{"compound": "ordered Ge0.75Si0.25O2", "space_group": "P2/m, No. 10", "system": "neutral Ge vacancy (site 2 of 2), 48-atom supercell, referenced to the pure elements", "method": "PBE", "formation energy [eV]": 11.05}
{"compound": "ordered Hf0.2Zr0.4Ti0.4N", "space_group": "Cm, No. 8", "system": "neutral Ti vacancy (site 1 of 2), 30-atom supercell, referenced to the pure elements", "method": "PBEsol", "formation energy [eV]": 2.97}
{"compound": "In4Sb3As", "space_group": "P-43m", "system": "neutral In interstitial, 32-atom cell, from the pure elements", "method": "PBE", "remark": "doubtful: it includes the strain energy of another functional's geometry", "formation energy [eV]": 1.36}
{"compound": "ordered Hf0.125Zr0.875N", "space_group": "C2/m, No. 12", "system": "neutral Zr vacancy (site 4 of 4), 32-atom supercell, referenced to the pure elements", "method": "PET-OMAD-S (machine-learned potential)", "formation energy [eV]": 3.31}